Simulation summary

gas-phase protolysis CoCp(CO)2 + HCl → CoCl(CO)2 + CpH by PW6B95-D3(BJ)//ωB97X-D3(BJ) (remark: the same calculation in ωB97M-V missed its lab check on transition metals' reaction enthalpies) -> enthalpy change from reactants to products at 298 K 38.5 kJ mol⁻¹
fcc Cu(001) junction with an F areal density of 7 × 10¹⁸ m⁻² between the two Cu leads, bottom layer named first, in-plane close-packed directions parallel by PBEsol (remark: the same calculation in r2SCAN missed its lab check; an idealized interface) -> smallest work of separation among the possible fracture planes 1.75 J/m^2